DFT results

| compound | symmetry | method | E_form [eV/atom] |
|---|---|---|---|
| Cu5FeAlRh5O13 | P3m1 | r2SCAN+U | -1.20 |
| rhombohedral Na3FeSc2Ir2O9 | R3m | r2SCAN | -2.07 |
| La5P3Te | Cmcm | HSE06 | -1.64 |
| orthorhombic AgRuO(PO4) | P2_12_12_1 | HSE06+D3 | -1.42 |